1. a 7-layer stack of WS2 in AbA BcB CaC AbA BcB CaC AbA stacking, sites lettered from the bottom, anions in capitals: r2SCAN+rVV10 (remark: not checked against measurements) layer-resolved CBM weight (layer 4, numbered bottom to top) 0.00 %, layer-resolved CBM weight (layer 5, numbered bottom to top) 0.00 %, layer-resolved CBM weight (layer 6, numbered bottom to top) 0.00 %, layer-resolved CBM weight (layer 7, numbered bottom to top) 0.00 %